MnPBr (space group Pca21), no spin
functional: AM05
remark: doubtful
density of states within about 0.4 eV of the Fermi level: 1.247 states/eV per atom

tetragonal Hf<sub>2</sub>ZrNbO<sub>8</sub> (space group P-4m2, no. 115)
functional: r²SCAN+rVV10
remark: doubtful
density of states within about 0.4 eV of the Fermi level: 0.259 states/eV per atom

monoclinic TaNbMo<sub>2</sub>S<sub>8</sub> (space group Pm, no. 6), -1.2% uniaxial strain along [010]
functional: r²SCAN+rVV10
density of states within about 0.4 eV of the Fermi level: 0.461 states/eV per atom

hP12-WB<sub>2</sub>, at 8 GPa
functional: RPBE
density of states within about 0.4 eV of the Fermi level: 0.265 states/eV per atom